Calculated properties

r2SCAN+rVV10 run on CuAl2-type FeSn2, Ir_Fe center, on 1 of 8 sublattice sites (remark: not the ground state) finished: substitution energy = -0.92 eV
DFT (r2SCAN) run on Sc4CuC2Sb (#187), Ge_Sb center, on 1 of 4 sublattice sites (remark: doubtful: the cells may differ in a second way, such as a distortion that only some of them made, so their differences needn't come from the stated change) finished: substitution energy = 0.26 eV
MS1 run on CoPt3Ni2(100) (#12), 12.9-Å-thick slab (remark: doubtful: it includes the strain energy of another functional's geometry) finished: surface energy = 1.35 J/m²
hybrid DFT (HSE06) run on MnNi5(010) (#65), 15.7-Å-thick slab (remark: doubtful: it includes the strain energy of another functional's geometry) finished: surface energy = 2.00 J/m²
DFT (r2SCAN) run on Ba6PtAu2Zn (#146), V_Ba (q = 0) center (site 1 of 2), 30-atom supercell, elemental reference states finished: formation energy = 1.46 eV
hybrid DFT (HSE06) run on Nb6VPt (I4/mmm), (100) surface, 11.4 Å film finished: density of states within about 0.2 eV of the Fermi level = 0.714 states/eV per atom
hybrid DFT (HSE06) run on Sr2AgCu3P4 (#21), Mn_Cu center (5-fold site), on 1 of 9 sublattice sites finished: substitution energy = 1.12 eV
hybrid DFT (HSE06) run on TiPd4Al3(11-20) (#166), 4.3-Å-thick slab (remark: doubtful: it includes the strain energy of another functional's geometry) finished: surface energy = 1.46 J/m²
EAM (force field) run on CoNi5 (P4/mmm), (110) surface, 6.9 Å film finished: surface energy = 2.33 J/m²
DFT (r2SCAN) run on Hf3Zr2C2N3 (#107) finished: formation energy = -1.65 eV per atom
r2SCAN+rVV10 run on TaNiCuZn (#216), Co_Zn center, on 1 of 8 sublattice sites finished: density of states within about 0.4 eV of the Fermi level = 0.485 states/eV per atom, spin polarisation near the Fermi level = -0.36 %, net spin moment of the cell = 1.623 μB, largest spin moment on one atom = 1.940 μB
rVV10 run on Ta2Mo2S5Se3 (#156) finished: density of states within about 0.4 eV of the Fermi level = 0.388 states/eV per atom